DFT results

Formula; Symmetry; System; Functional; Remark; Result
hexagonal niobium tungsten carbide NbW2C3; P6_3/mmc, no. 194; -; WC; doubtful: it includes the strain energy of another functional's geometry; relative energy taking the P3m1 atomic ordering with 17% unlike-species pairs as zero -442.8 meV/atom
tetragonal lanthanum scandium aluminum selenide La2ScAlSe6; P4/mmm, no. 123; -; DFT (PBEsol); -; mh* (harmonic average over directions) 0.383 m_e
As2CoNiO6; P4mm; -; DFT (PBEsol); -; "density of states within about 0.2 eV of the Fermi energy 0.431 states/eV per atom; spin polarization around the Fermi energy -37.78 %; largest atomic spin magnetic moment 0.571 μB"
C15 Laves phase BaPt2; -; -; DFT (r2SCAN); -; "isotropic Poisson ratio (VRH) 0.339; isotropic aggregate VP 3.509 km s⁻¹; transverse acoustic velocity vT in polycrystalline form 1.730 km s⁻¹; ΘD (elastic) 207.8 K"
HfTiN2; P-6m2; -; DFT (PBE); -; ΔHf -1.64 eV/atom
tetragonal HfW2Ge3Si3; I4mm, no. 107; -; PET-OMat-S (machine-learned potential); -; B0 161 GPa
FePt2Ni9; P4/mmm; +2% uniaxial strain along [001]; PET-OMat-S (machine-learned potential); -; "strain-induced change in total energy 2.329 meV/atom; uniaxial stress (tension positive) 3.233 GPa"
tetragonal Mn-Co compound Mn3Co; P4/mmm, no. 123; -; DFT (PBEsol); doubtful; "density of states within about 0.2 eV of the Fermi energy 1.092 states/eV per atom; Fermi velocity averaged over the Fermi surface 2.130 10⁵ m/s; spin polarization around the Fermi energy 70.73 %; largest atomic spin magnetic moment 2.562 μB"
hexagonal tantalum tin selenide Ta3SnSe6; P6_3/mcm, no. 193; in the unit cell of Ta3SnS6; DFT (PBE); doubtful; density of states within about 0.4 eV of the Fermi energy 0.310 states/eV per atom
rhombohedral Al5BN6; R3, no. 146; +1% biaxial strain in (0001), no Poisson relaxation; PBE0@PBE; -; theoretical minimum vertical band gap 6.209 eV
LiMg6CrO8; P4/mmm; -; MACE-MPA-0 (machine-learned potential); -; volume per atom 9.6 Å³/atom
monoclinic Ti-Mo-Nb-Ru compound TiMoNb3Ru5; Pm, no. 6; ε_[100] = +3%, uniaxial; DFT (r2SCAN); -; density of states within about 0.2 eV of the Fermi energy 0.685 states/eV per atom
Sr2ZrTiO6; P4mm; -; DFT-LDA; without LO-TO splitting; highest phonon wavenumber at q = 0 (without LO–TO splitting) 807 cm^-1
tetragonal rubidium palladium silver fluoride Rb2PdAgF6; I4/mmm, no. 139; ε_[001] = -1%, uniaxial; DFT (r2SCAN); -; volume per atom 16.3 Å³/atom
orthorhombic ordered Hf0.5Zr0.5TaSi2; Pmmm, no. 47; -; PET-MAD-S 1.6 (machine-learned potential); -; lowest optical-branch frequency at the BZ center (negative for an imaginary mode) -81.42 cm^-1
orthorhombic Sr2GaMnO5F; Pmmm, no. 47; -; DFT (PBEsol); not the ground state; ΔHf -2.47 eV/atom